{"formula": "ZnMnS2", "sg": "Cm", "xc": "DFT (PBEsol)", "net magnetic moment [μB/atom]": 0.00}
{"formula": "vanadium(IV) selenide (VSe2)", "case": "ultrathin sheet, fixed TaSe2 cell", "xc": "DFT (PBE)", "net magnetic moment [μB/atom]": 0.34}
{"formula": "Fe3Ag3Ga2", "sg": "Pmmm", "xc": "DFT (PBE)", "net magnetic moment [μB/atom]": 0.90}
{"formula": "NbTi3O8", "sg": "C2/m, #12", "case": "uniaxial strain ∥ [100]: -1.2%", "xc": "DFT (PBE)", "net magnetic moment [μB/atom]": 0.04}